Computed values

formula	space group	observed	functional	result
Mn4NiW	P4/mmm	-	DFT-r2SCAN	magnetic anisotropy field calculated with the r2SCAN functional -59.1 T; hardness parameter κ calculated with r2SCAN 0.00; r2SCAN upper bound on the energy product 0 kJ/m³; magnetization μ_0M (r2SCAN) 0.39 T
antifluorite Be2B	Fm-3m	density = 1.89 g/cm³ (theoretical density)	DFT-PBE	D_calc 2.01 g/cm^3; E_coh per atom 4.53 eV atom⁻¹; DOS at the Fermi level 0.25 per eV per atom